{"compound": "Au2PbP2", "space_group": "Cmcm", "system": "neutral P vacancy, 30-atom cell, from the pure elements", "method": "GGA-PBEsol", "formation energy [eV]": 2.31}
{"compound": "rhodium (Rh)", "space_group": "Fm-3m", "system": "Rh_i^× center, pure-element reservoirs, 27-atom supercell", "method": "MACE-MPA-0 (machine-learned potential)", "formation energy [eV]": 7.64}
{"compound": "SnSiC2", "space_group": "P3m1", "system": "V_C^× center (site 4 of 6), pure-element reservoirs, 36-atom supercell", "method": "MACE-MPA-0+D3(BJ) (machine-learned potential)", "formation energy [eV]": -0.87}
{"compound": "InGa4AlSb6", "space_group": "P3m1", "system": "neutral Ga vacancy (site 1 of 4), 36-atom cell, from the pure elements", "method": "MACE-MPA-0 (machine-learned potential)", "formation energy [eV]": 1.52}
{"compound": "Ge9Si5", "space_group": "Cm", "system": "neutral Ge-on-Si antisite (site 2 of 5), 42-atom cell, Ge-rich", "method": "GGA-PBEsol", "formation energy [eV]": 0.03}
{"compound": "GaAl5Sb6", "space_group": "P3m1", "system": "neutral Sb vacancy (site 4 of 6), 48-atom cell, from the pure elements", "method": "LDA", "remark": "doubtful", "formation energy [eV]": 2.89}
{"compound": "SnGe2Si3N8", "space_group": "Pm", "system": "V_N^× center (site 5 of 8), pure-element reservoirs, 28-atom supercell", "method": "PET-OMat-S+D3(BJ) (machine-learned potential)", "formation energy [eV]": 2.70}
{"compound": "Ge3Si3N8", "space_group": "P31c", "system": "neutral Si vacancy, 28-atom cell, from the pure elements", "method": "GGA-PBEsol", "formation energy [eV]": 11.86}
{"compound": "In8PAs7", "space_group": "R3", "system": "P_As^× center (site 2 of 3), pure-element reservoirs, 32-atom supercell", "method": "PBE+D3(BJ)", "remark": "doubtful: it includes the strain energy of another functional's geometry", "formation energy [eV]": 0.08}
{"compound": "WSeTe", "system": "V_Te^× center in a sheet, pure-element reservoirs, 36-atom supercell", "method": "GGA-PBE", "remark": "doubtful: it includes the strain energy of another functional's geometry", "formation energy [eV]": 1.55}
{"compound": "TiNbRu4Al2", "space_group": "R-3m", "system": "V_Ru^× center (next to 4 Al, 3 Nb and 1 Ti), pure-element reservoirs, 32-atom supercell", "method": "GGA-PBE", "formation energy [eV]": 2.35}
{"compound": "D019 ZrNi3", "space_group": "P6_3/mmc", "system": "V_Zr^× center, 24-site supercell, μ_Ni at the Ni-rich limit", "method": "r²SCAN", "formation energy [eV]": 3.48}
{"compound": "TiCo4Al", "space_group": "F-43m", "system": "Co_Al^× center, pure-element reservoirs, 24-atom supercell", "method": "optB86b-vdW", "remark": "doubtful: it includes the strain energy of another functional's geometry", "formation energy [eV]": 1.34}
{"compound": "fluorite-type nickel disilicide", "system": "Si_i^× center, 24-site supercell, μ_Ni at the Ni-rich limit", "method": "rSCAN", "remark": "doubtful: it includes the strain energy of another functional's geometry", "formation energy [eV]": 5.32}
{"compound": "BiSbS3", "system": "V_Sb^× center in a sheet, pure-element reservoirs, 20-atom supercell", "method": "AM05", "remark": "doubtful: it includes the strain energy of another functional's geometry", "formation energy [eV]": 3.39}
{"compound": "antiperovskite Sc3AlC", "system": "Al_C^× center, pure-element reservoirs, 40-atom supercell", "method": "SevenNet-0 (machine-learned potential)", "formation energy [eV]": 4.60}
{"compound": "CdZn3Te4", "space_group": "P3m1", "system": "neutral Cd interstitial, 32-atom cell, from the pure elements", "method": "PBEsol+D3(BJ)", "formation energy [eV]": 1.75}
{"compound": "InGa3TeSe3", "space_group": "P3m1", "system": "Te_Ga^× center (site 2 of 3), +2% biaxial strain in the (0001) plane of the ordered structure, 32-atom supercell, referenced to the pure elements", "method": "PBE+D3(BJ)", "formation energy [eV]": 2.21}
{"compound": "Ti4C3N", "space_group": "R-3m", "system": "neutral N vacancy, 32-atom cell, from the pure elements", "method": "GGA-PBEsol", "remark": "doubtful: it includes the strain energy of another functional's geometry", "formation energy [eV]": 3.00}
{"compound": "InGa3AlAs5", "space_group": "Cm", "system": "Ga_i^× center, pure-element reservoirs, 30-atom supercell", "method": "GGA-PBE", "remark": "doubtful", "formation energy [eV]": 2.32}
{"compound": "TlAlSSe", "space_group": "R3m", "system": "V_Se^× center, pure-element reservoirs, 28-atom supercell", "method": "vdW-DF-C09", "remark": "doubtful: it includes the strain energy of another functional's geometry", "formation energy [eV]": 2.34}
{"compound": "gold(I) oxide (Au2O)", "space_group": "Pn-3m", "system": "Au_i^× center, 24-site supercell, μ_Au at the Au-rich limit", "method": "GGA-PBEsol", "formation energy [eV]": 0.97}
{"compound": "gallium antimonide (GaSb)", "space_group": "P3m1", "system": "V_Ga^× center, 36-site supercell, μ_Sb at the Sb-rich limit", "method": "PET-OMAD-S+D3(BJ) (machine-learned potential)", "formation energy [eV]": 1.68}
{"compound": "tungsten mononitride (WN)", "space_group": "P-3m1", "system": "V_W^× center, 36-site supercell, μ_W at the W-rich limit", "method": "GGA-PBEsol", "formation energy [eV]": -0.70}
{"compound": "HfZrSe2Te2", "space_group": "P2/m", "system": "V_Hf^× center, pure-element reservoirs, 24-atom supercell", "method": "PBE+D3(BJ)", "formation energy [eV]": 4.97}
{"compound": "MgIn2", "space_group": "C2/m", "system": "neutral Mg vacancy, 27-atom cell, In-rich", "method": "LDA", "remark": "doubtful: it includes the strain energy of another functional's geometry", "formation energy [eV]": 0.54}
{"compound": "PbCdSSe", "space_group": "R3m", "system": "O_i^× center, pure-element reservoirs, 28-atom supercell", "method": "optB88-vdW", "remark": "doubtful: it includes the strain energy of another functional's geometry", "formation energy [eV]": -0.82}
{"compound": "stishovite (silica)", "space_group": "P4_2/mnm", "system": "O_i^× center, 24-site supercell, μ_O at the O-rich limit", "method": "MACE-MPA-0 (machine-learned potential)", "formation energy [eV]": 5.37}
{"compound": "TiRu2Al", "space_group": "P4/mmm", "system": "V_Ru^× center, pure-element reservoirs, 32-atom supercell", "method": "LDA", "remark": "doubtful: it includes the strain energy of another functional's geometry", "formation energy [eV]": 2.52}
{"compound": "TiSn2S4Se2", "space_group": "P-3m1", "system": "V_S^× center (next to 3 Sn), pure-element reservoirs, 36-atom supercell", "method": "LDA", "remark": "doubtful: it includes the strain energy of another functional's geometry", "formation energy [eV]": 1.92}
{"compound": "GaAl2B2As5", "space_group": "Imm2", "system": "V_As^× center (next to 2 B and 2 Ga), pure-element reservoirs, 50-atom supercell", "method": "r2SCAN+D3(BJ)", "remark": "doubtful: it includes the strain energy of another functional's geometry", "formation energy [eV]": 3.03}
{"compound": "Cu3In2AlO6", "space_group": "C2/m", "system": "V_O^× center (next to 1 Al and 1 Cu), pure-element reservoirs, 36-atom supercell", "method": "GGA-PBEsol", "formation energy [eV]": 3.97}